formula; space group; method; result
BaPdSnBi; Cmcm, #63; r2SCAN+rVV10; "quadrupole coupling size (Bi) 743 MHz; highest NQR line (Bi) 123 MHz"
Sr2GdMoO6; P21/c; r2SCAN+U shifted to the HSE06 gap; "refractive index at 589 nm (at 24° from a) 2.21; refractive index at 589 nm (along b) 2.23; refractive index at 589 nm (at 59° from c) 2.31"
Rb3NbPo2Se2; Fmm2, #42; DFT-HSE06; calculated band gap 1.8 eV
Pu3Co; Cmcm; DFT-r2SCAN; "electrons per atom (filled shells, Pu 6d) 2.3; band centre from the Fermi level (filled shells, Pu 6d) -1.91 eV; electrons per atom (filled shells, Pu 5f) 5.3; band centre from the Fermi level (filled shells, Pu 5f) -1.22 eV; electrons per atom (filled shells, Co 3d) 7.7; band centre from the Fermi level (filled shells, Co 3d) -2.39 eV"
ordered K1.5Na0.5F3; C2/c, #15; r2SCAN shifted to the HSE06 gap; "onset of direct absorption at 1 per μm 2.78 eV; calculated onset above band gap 0.01 eV; onset of direct absorption at 10 per μm 2.78 eV; direct absorption at 589 nm 0.00 per μm; efficiency of an ideal solar cell 0.5 μm thick by direct absorption 5.5 %"
LaY5P6; C2/m; DFT-HSE06; calculated band gap 0.0 eV
NaBiMgBr6; P-31c, #163; r2SCAN+rVV10; "electron density of states mass 1.6 m_e; effective density of conduction states at 300 K 4.9e+19 per cm³; distance to the next conduction band 0.00 eV; hole mass 2.8 m_e; hole density of states mass 8.7 m_e; effective density of valence states at 300 K 6.5e+20 per cm³"
RbNiNpSe3; P2_1/m, #11; r2SCAN+rVV10; "field gradient Vzz (Rb) -2.60 ×10²¹ V/m²; field gradient's asymmetry (Rb) 0.33; quadrupole coupling size (Rb) 8.38 MHz; highest NQR line (Rb) 4.26 MHz; field gradient Vzz (Ni) 3.91 ×10²¹ V/m²; field gradient's asymmetry (Ni) 0.84"